We ran transition-state theory on r2SCAN+rVV10 on the reaction MoO2Cl2 → MoO2Cl* + Cl* at a full inhibitor layer of butanethiol (bound by BuSH → C4H9S* + H*; 0.8 per nm²) on unpassivated a-HfO2 slab without adsorbates (1.19 nm² slab cell, gas phase at 10 Pa) (remark: not checked against measurements; an unconfirmed saddle; one patch of a glass that a learned potential made; with estimated vibrations) and found that its Arrhenius activation energy at 400 °C, relative to the adsorbed state is 1.15 eV, its log10(ν / s⁻¹) of the reaction out of the adsorbed state at 400 °C is 13.2, its lg(k/s⁻¹) for the reaction starting from the adsorbed state, 400 °C is 4.6, its log kb (base 10, backward reaction, s⁻¹) at 400 °C is 4.4 and its lg(rf / s⁻¹) per site, reverse reaction excluded, T = 400 °C is 4.0.
We ran ωB97X-D3(BJ) on the transition state of the gas-phase ligand exchange Cu(Me-amd) + AlCl3 → CuCl + Al(Me-amd)Cl2 (singlet path, step 2 of 2; Me-amd: N,N'-dimethylacetamidinate) and found that its magnitude of the imaginary vibrational frequency is 122 cm^-1, its Cu···Al separation in the additional bonding contact between the reactants is 2.47 Å, its Mayer bond order for the additional inter-reactant Cu-Al bond is 0.14, its Cu···Cl separation in the additional bonding contact between the reactants is 2.46 Å, its Mayer bond order for the additional inter-reactant Cu-Cl bond is 0.33 and its net Hirshfeld charge on the first reactant moiety is 0.36 e.
We ran optB88-vdW//rev-vdW-DF2 on the (111) surface of Rh2Si (Pnma) (outer planes as cut: Rh/Rh/Rh/Rh at depths of 0.0/0.2/0.4/0.5 Å, axes: 5.5 × 3.9 × 7.4 Å) (remark: not checked against measurements) and found that its work function is 4.88 eV.
When the etch step (*N)3SiF + COF2(g) → (*N)2SiF2 + *N(COF) (COF2 breaking the Si-N back bond) on amorphous Si3N4 with 4.3 F and 4.3 NH per nm² (at the Si that starts bonded to F at 1.58, N at 1.73, N at 1.77 and N at 1.80 Å, whose 1.77 Å bond breaks, 1.16 nm² cell) is calculated with HSE06-D3(BJ)//r2SCAN+rVV10 (remark: not checked against measurements; one patch of a glass that a learned potential made; one site of one small amorphous model; the surface is metastable, as it has a lower form), the adsorption energy E_ads before reaction (negative = exothermic) is -0.49 eV and the reaction energy at the most favourable site found (product relative to separated reactants) is -1.31 eV.
We ran DFT (r2SCAN) on C_i at the (111) twin boundary in MnP-type NiSi (solute in its most stable interstitial site, area per solute 1.14 nm²) (remark: not checked against measurements) and found that its segregation energy, E_seg, with the solute at an interstitial site in bulk NiSi as reference (negative for attraction) is -1.70 eV.
We ran transition-state theory with Eckart tunneling on ωB97M-V//ωB97X-D3(BJ) on the gas-phase protolysis Rh(cod)Cp + HCl → Rh(cod)Cl + CpH (cod: 1,5-cyclooctadiene) (remark: this method missed its lab check on rates) and found that its decadic logarithm of the reaction rate constant in cm³ per molecule per second at 100 °C in the high-pressure limit is -25.9, its decadic logarithm of the reaction rate constant in cm³ per molecule per second at 200 °C in the high-pressure limit is -23.3, its decadic logarithm of the reaction rate constant in cm³ per molecule per second at 300 °C in the high-pressure limit is -21.6 and its decadic logarithm of the reaction rate constant in cm³ per molecule per second at 400 °C in the high-pressure limit is -20.4.
When 3C-carborundum (No. 216) (3C) is calculated with DFT (r2SCAN), the maximum phonon frequency (216-site supercell, no LO-TO splitting) is 965 cm^-1.
We ran HSE06 on r2SCAN geometries on an O atom (bonded to 2 Ga and 1 Zn; to 1 In and 2 Ga without the defect; 2.06 Å from the defect) at an O vacancy (charge +2; the missing O was bonded to 1 Ga and 3 Zn; nearest metals Zn at 2.1 Å, Zn at 2.1 Å, Ga at 2.1 Å, Zn at 2.3 Å and Ga at 3.1 Å) in amorphous-phase InGaZnO4 (remark: such values missed their lab check; a learned potential made the glass) and found that its ¹⁷O quadrupole coupling constant (C_Q) is 4.77 MHz.
We ran PBEsol on r2SCAN geometries on interstitial Ru (Ru_i) diffusion in wolfram (No. 223) (remark: not checked against measurements) and found that its dissolution energy of Ru at the rate-limiting saddle point (reference: bulk ruthenium) is 7.37 eV.
We ran TASK on a Si dangling bond (backed by three N) with Sb in place of the Si near the interface of SiO2 on Si3N4 (2.0 Å into the amorphous Si3N4 from interface 1) (remark: one site in one model; the defect moves or rebonds away from this site; the same calculation in HSE06 missed its lab check) and found that its (0/-2) charge transition level above the VBM of amorphous Si3N4 is 3.31 eV.
When the etch step (*Si)(*SiH)2SiF + HF(g) + H2O(g) → (*SiH)2SiF2 + *SiH + H2O(g) (HF breaking the Si-Si back bond, with H2O as the proton's relay) on Si(110) surface with each topmost Si atom bonded to one H atom (supercell cross-section 1.25 nm²) is calculated with HSE06-D3(BJ)//r2SCAN+rVV10 with a ωB97M-V cluster correction (remark: r2SCAN+rVV10 missed its lab check on barriers; a higher saddle may lie on the way; the saddle covers only part of the step), the reaction barrier measured from the adsorbed initial state is 1.52 eV, the E(TS) − E(separated reactants) is 0.78 eV and the reverse activation energy relative to the adsorbed products is 2.00 eV.
When an extra Al atom in borosilicate glass with four B to 15 Si (charge +2, Fermi level at mid-gap, mean over cells' lowest sites) is calculated with PBEsol on r2SCAN geometries (remark: not checked against measurements; the glass is a bond-switching model), the solution energy referenced to bulk Al is 3.43 eV and the solution energy relative to a free Al atom is -0.38 eV.
We ran DFT (r2SCAN) on Ge-site Co in rutile germanium oxide (lowest-energy structure taken separately for each charge) (remark: not checked against measurements) and found that its P_min (q = -1, EF at VBM), lowest principal value of the elastic dipole tensor Pij (P > 0 for expansion) is -1.3 eV, its second-largest principal value of the elastic dipole tensor Pij at q = -1 with the Fermi level at the valence band edge (positive sign for expansion) is 0.9 eV and its largest principal elastic dipole component, q = -1, Fermi level referenced to and set at the VBM (positive sign for lattice dilation) is 2.1 eV.
We ran transition-state theory on rev-vdW-DF2//r2SCAN+rVV10 on the reaction [C2H5O]* + Ru(dmbd)(CO)3 → [C2H5O]Ru(dmbd)(CO)2* + CO (Ru(dmbd)(CO)3 = tricarbonyl(2,3-dimethylbutadiene)ruthenium) at a full inhibitor layer of ethanol (bound by EtOH → C2H5O* + ½ H2; 6.7 per nm²) on clean (100)-oriented TiN surface (1.78 nm² slab cell, gas phase at 10 Pa) (remark: not checked against measurements; from a constrained structure, not a true saddle; with estimated vibrations) and found that its lg(k/s⁻¹) for the reaction starting from the adsorbed state, 250 °C is -43.7.
When a surface O atom (bonded to La, and to Mo of the adsorbate; 1.8 Å above the adsorbate-free surface's top heavy atom) beside the adsorbed product of the step MoO2Cl2 → MoO2Cl* + Cl* on bare hexagonal La2O3(0001) (coverage 0.83 per nm²) is calculated with PBEsol ΔSCF on r2SCAN+rVV10 geometries (remark: its lab check passed, but had no case like this; the product may have lower forms; a little less sure, as it converged slowly), the O 1s BE (vs. E_vac of the adsorbate-free surface, one-point calibration to experiment) is 534.49 eV.
We ran DFT (r2SCAN) on indium on a ruthenium site at an I1-type (0001) stacking fault in elemental ruthenium (No. 194) (remark: not checked against measurements; the reference site may not be converged) and found that its ΔE_seg (site adjacent to the fault plane, nearest position, negative = segregation favored) is -0.550 eV.